First-principles data

formula  system  functional  QTAIM atomic charge of N in the ground state [e]  Δq$_{Bader}$(N) relative to the pristine bulk [e]
wurtzite GaN  V$_{\mathrm{N}}$–V$_{\mathrm{Ga}}$ pair, charge 0, atom: N with 3 Ga at 1.85 to 1.86 Å, 2.1 Å from the defect  DFT-r2SCAN  -1.57  0.04